At the r²SCAN level, a Ga atom (bonded to 4 O and 1 H; to 4 O without the defect; 1.79 Å from the defect) at interstitial H (charge -1; as H on metal; nearest metals Ga at 1.6 Å, Ga at 1.8 Å, Ga at 2.6 Å, Zn at 2.7 Å and Zn at 3.4 Å) in InGaZnO₄ (amorphous, low density, 5.24 g/cm³) (remark: not checked against measurements; a learned potential made the glass; usually not the lowest form at this charge; without the cell's charged background, about 0.2 eV higher per unit of positive charge; with the core hole its sign may differ) shows a Ga 1s binding energy shift in the initial-state approximation, relative to the Ga mean in the pristine film of 0.13 eV and a change in the atom's initial-state Ga 1s binding energy on introducing the defect of -0.05 eV.